Computed values

DFT-r2SCAN predicts that a neutral V<sub>Zr</sub> center in hafnium zirconium titanium silicide (HfZr<sub>2</sub>TiSi<sub>8</sub>) (Amm2) (supercell of 36 atoms) has a DOS within ~0.4 eV of E<sub>F</sub> of 0.228 states/eV per atom.

DFT-PBEsol gives Ag4AlGa (P321) a DOS within ~0.4 eV of E<sub>F</sub> of 0.285 states/eV per atom and a mixing enthalpy with respect to P-62m Ag<sub>2</sub>Al and P-62m Ag<sub>2</sub>Ga of 0.016 meV per atom.

DFT-PBEsol predicts that Ti<sub>7</sub>WSn<sub>2</sub>C<sub>4</sub>P<sub>2</sub> (Cm) (close dopant pair) has a DOS within ~0.4 eV of E<sub>F</sub> of 0.381 states/eV per atom and an energy change ΔE on forming the pair from isolated defects of -0.135 eV.

r²SCAN+rVV10 gives a N<sub>O</sub> center in cubic ReO<sub>3</sub> (with 8.33% nitrogen) a DOS within ~0.4 eV of E<sub>F</sub> of 0.196 states/eV per atom.